compound, symmetry, case, theory, remark, formation energy [eV]
VMoN2, "P-3m1, trigonal", "neutral Vac_V defect, supercell size: 36 atoms, reference: pure elements", PBE, -, 2.7
W2Mo2S7Te, "Cm, monoclinic", "neutral Mo_i defect, supercell size: 24 atoms, reference: pure elements", rVV10, "doubtful: the cells may differ in a second way, such as a distortion that only some of them made, so their differences needn't come from the stated change", 2.5
WMoS2Te2, "P-6m2, hexagonal", "neutral V_W defect, supercell size: 24 atoms, reference: pure elements", rev-vdW-DF2, -, 5.3
TiAl3, "Cmmm, orthorhombic", "neutral V_Ti defect, 36-atom simulation cell, Ti-rich chemical potentials", PET-OMat-S (machine-learned potential), -, 1.8
Bi2Sb2SeTe5, "P1, triclinic", "neutral Bi_Sb defect (next to 1 Se and 5 Te), supercell size: 30 atoms, reference: pure elements", r2SCAN+D3(BJ), -, -0.3
2H-SiC, P63mc, "neutral Li interstitial, 36-atom cell, C-rich", RPBE, -, 3.3
TaNbCN, R3m, "neutral C interstitial, 28-atom cell, from the pure elements", LDA, doubtful: it includes the strain energy of another functional's geometry, 4.3
hexagonal Ta5Si3, P63/mcm, "neutral Ta vacancy (8-fold site), 32-atom cell, Ta-rich", r²SCAN, -, 1.9
Pt, Fm-3m, "neutral N interstitial, 27-atom cell, from the pure elements", PET-OMat-S (machine-learned potential), -, 1.9
Ga2AlPAs2, P3m1, "neutral Al vacancy, 24-atom cell, from the pure elements", LDA, doubtful: it includes the strain energy of another functional's geometry, 3.9
Ga2AlP3, "P-1, triclinic", "neutral Al_i defect, supercell size: 24 atoms, reference: pure elements", PBE, -, 1.9
HfZrGe2O8, I-4, "neutral Zr-on-Ge antisite (site 2 of 2), 24-atom cell, from the pure elements", r²SCAN, doubtful: it includes the strain energy of another functional's geometry, -4.9
In2NAs, "R3m, rhombohedral", "neutral V_In defect (3-fold site), -2% biaxial epitaxial strain on (0001) (ordered-phase indexing), 28-atom simulation cell, elemental phases as reference", r²SCAN, -, 2.6
In4Te2SeS, P3m1, "neutral S vacancy, 32-atom cell, from the pure elements", LDA, doubtful: it includes the strain energy of another functional's geometry, 2.9
Ge7S2SeTe4, Cm, "neutral Ge vacancy (site 3 of 7), 42-atom cell, from the pure elements", LDA, doubtful: it includes the strain energy of another functional's geometry, 1.1
RhO2, "P42/mnm, tetragonal", "neutral V_Rh defect, 24-atom simulation cell, O-rich chemical potentials", PBEsol, -, 2.3